DFT results

Q: What does ωB97M-V//ωB97X-D3(BJ) give for the gas-phase dissociation In(allyl)3⁻ → In(allyl)2 + allyl⁻ (remark: not checked against measurements)?
A: The E_diss at 0 K is 2.42 eV.

Task: estimate the r2SCAN+rVV10 result for the etch step *NbF3 + *F → NbF4(g) (the Nb is an adatom, and takes F from the terrace) on Nb(110) with 3.3 F/nm² on the terrace (periodic surface cell, 1.23 nm² in area) (remark: not checked against measurements; the initial surface has a lower form; the product is barely a minimum).
Answer: ΔE_rxn (to adsorbed products) 0.45 eV

Q: What does transition-state theory on ωB97M-V//r2SCAN+rVV10 with a CCSD(T) cluster correction give for the reaction C2H5* → H* + C2H4(g) (β-hydride elimination; the group's β H atom goes to the C atom that bore the alkyl) at two neighbouring atoms of a step's edge (C-C2H5 and C-H) on otherwise H-terminated 4H-SiC(0001) with bilayer steps (slab model with a 2.62 nm² lateral cell) (remark: not checked against measurements; a lower path may exist)?
A: The common logarithm of the reaction rate constant over the barrier (s⁻¹) at T = 1100 °C is 1.4, the common logarithm of the reaction rate constant over the barrier (s⁻¹) at T = 1350 °C is 3.5 and the common logarithm of the reaction rate constant over the barrier (s⁻¹) at T = 1600 °C is 5.0.

Q: What does DFT-PBEsol give for randomly placed H atoms on N sites in HfN (Fm-3m) (5.8 per 100 lattice sites, or 12% of the N sites)?
A: The typical H–H nearest-neighbor distance is 3.22 Å, the typical distance d(H–N) to the closest N atom is 3.15 Å, the typical distance d(H–Hf) to the closest Hf atom is 2.22 Å, the typical N–N nearest-neighbor distance is 3.14 Å, the typical distance d(N–Hf) to the closest Hf atom is 2.22 Å and the typical Hf–Hf nearest-neighbor distance is 3.14 Å.